Computed values

crystal & space group & system & method & remark & electron effective mass [m_0] & experiment \\
\hline
ScInAl₂O₆ & R3 & - & r²SCAN & - & 0.44 & - \\
InS & P63/mmc & - & LDA & - & 0.12 & InS (orthorhombic, Pnnm): electron mass 0.4 m_e \\
GaAlS₃ & R3c & - & r2SCAN+D4 & - & 0.50 & - \\
Ti₄NiPt₃Si₄ & P-43m & - & TASK & - & 1.26 & - \\
beta-vanadium(V) oxide & - & 2D form, number of layers: 2 & r²SCAN & - & 0.75 & - \\
Sn2GeSeTe2 & P3m1 & - & GLLB-SC & - & 0.31 & - \\
TiSiO4 & Cmmm & - & PBEsol & - & 0.82 & - \\
GeSb₂SeTe₃ & R3m & - & WC & doubtful: the gap is so narrow that the bands may be inverted & 0.12 & - \\
ordered Sc₀.₅In₀.₅N & I4₁/amd & - & WC & - & 0.21 & - \\
HfGeSiN₄ & P2₁/m & - & PBE & - & 0.45 & - \\
ScInSi₂O₇ & C2 & - & r²SCAN & - & 0.54 & - \\
In2SeS & R3m & sheet, 1 layer & PBE+D3(BJ) & - & 0.22 & - \\
Mg₃Zn₂CdS₃Se₃ & P31m & - & PBEsol & - & 0.15 & - \\
KLaTi₂O₆ & Fm-3m & - & PW91 & - & 0.59 & - \\
ZrSnS₄ & Imma & - & optB88-vdW & - & 0.28 & - \\
AlIn3O6 & R3 & - & PBE & - & 0.19 & - \\
AsPTe₃ & C2/m & 2D form, 1L nanosheet & r²SCAN & - & 0.13 & - \\
ordered Ge₁.₅Sn₁.₅N₄ & Pm & - & vdW-DF-C09 & - & 0.16 & - \\
In₄AlGaN₆ & Cm & - & r2SCAN+rVV10 & - & 0.10 & - \\
ordered Sc₀.₅In₀.₂₅Ga₀.₂₅N & Pmm2 & - & mBJ & - & 0.87 & - \\
LaY₃Al₄O₁₂ & Im-3m & - & PBEsol & - & 0.47 & - \\
Sr₂PbAl₃Ge₃H₃ & R3 & - & PBEsol & doubtful: the gap is so narrow that the bands may be inverted & 0.25 & - \\
ZnGeBr₆ & R3 & - & PBE+D3(BJ) & - & 0.55 & - \\
ordered Al₀.₆₂₅In₀.₁₂₅Ga₀.₂₅P₀.₂₅As₀.₇₅ & Pm & - & RPBE+D3 & doubtful & 0.36 & - \\